r²SCAN ΔSCF on r²SCAN+rVV10 geometries gives an O atom (bonded to C, and to Hf of the surface; accepting an H bond from O) of intact adsorbed HCHO on am-HfO$_{2}$ with a surface OH concentration of 6.7 per nm² (surface coverage 0.84 nm⁻²) (remark: its lab check passed, but had no case like this; one small patch, and a learned potential made the glass; at best metastable, as a reacted form is lower; a bond of the surface opens) an O 1s binding energy (referenced to the vacuum level of the adsorbate-free surface, calibrated to one measured line) of 536.08 eV, an O 1s relative binding energy (substrate line set to zero) of 1.73 eV, an O 1s XPS shift due to initial-state effects, measured from the substrate's own peak of 0.58 eV and an O 1s core-level shift from the substrate line (final-state part only) of 1.15 eV.